amorphous SiOC (9 at.% C, no H, modeled as Si42C10O64), reaction Si-O + HCl → Si-Cl + H-O of one molecule with one Si-O bond, at one 1.65 Å bond picked for a low transition state, with the attacked Si bonded to 3 O and 1 C, and the leaving O to 2 Si at an angle of 92° to the bond, at the transition state | r2SCAN+rVV10 (remark: the glass is a bond-switching model; the highest of 2 saddles) | net atomic charge on the attacked Si (Bader): 3.11 e | q_Bader(leaving O): -1.55 e | q_Bader(Cl of the molecule): -0.63 e | q_Bader(transferred H): 0.58 e
the reaction AlH(N(CH3)3)* → AlH* + N(CH3)3* on Cu(111) | RPBE//rev-vdW-DF2 | barrier height from the adsorbed reactant to the transition state: 0.58 eV
InGaZnO4 in the amorphous phase, O atom (bonded to 2 In and 2 Ga; 2.75 Å from the defect) at an O vacancy holding two H (charge +2; as one H on metal and a hydroxyl; the missing O was bonded to 3 In and 1 Zn; nearest metals In at 2.0 Å, In at 2.3 Å, In at 2.4 Å, Zn at 2.4 Å and Zn at 3.0 Å) | r2SCAN (remark: not checked against measurements; a learned potential made the glass; without the cell's charged background, about 0.2 eV higher per unit of positive charge; with the core hole its sign may differ) | ΔE_B(O 1s, initial state) with respect to the pristine-film O average: 0.45 eV | O 1s binding energy shift in the initial-state approximation, relative to the same atom without the defect: 0.47 eV
4H-SiC, O interstitial paired with P on the C site, 4H polytype, charge -1, on the C site with 4 Si at 1.89 Å, atom: O with 3 Si at 1.65 to 1.73 Å, part of the defect | r2SCAN | ground-state Bader charge of O: -1.72 e
gaseous W(OMe)3⁻, triplet, anion of: trimethoxotungsten | ωB97X-D3(BJ) | W partial atomic charge (Hirshfeld): 0.09 e | charge on each OCH3 ligand (Hirshfeld): -0.36 e | Hirshfeld spin population on the W atom: 1.78 | Hirshfeld spin on each OCH3 ligand: 0.07
substitutional Au on the Te site in freestanding 2H-MoTe<sub>2</sub> monolayer | r2SCAN+rVV10 | charge state with the lowest formation energy at midgap E_F: 0.00 e
amorphous In-Ga-Zn-O (In:Ga:Zn = 2:1:1), O atom (bonded to 3 In and 1 Zn; 3.22 Å from the defect) at an O vacancy (charge 0; the missing O was bonded to 3 In and 1 Zn; nearest metals Zn at 1.7 Å, In at 2.1 Å, In at 2.1 Å, In at 2.6 Å and In at 3.5 Å) | r2SCAN (remark: such values missed their lab check; a learned potential made the glass) | electric quadrupole coupling constant C_Q of the O-17 nucleus: 2.57 MHz | η_Q: 0.85
SiCl2CH2CHCH2* → CH2CHCH2* + SiCl2* step on Si-terminated RhSi(011), MnP prototype, with b < a < c | r2SCAN+rVV10//rev-vdW-DF2 (remark: the same calculation in rev-vdW-DF2 missed its lab check) | barrier height from the adsorbed reactant to the transition state: 0.46 eV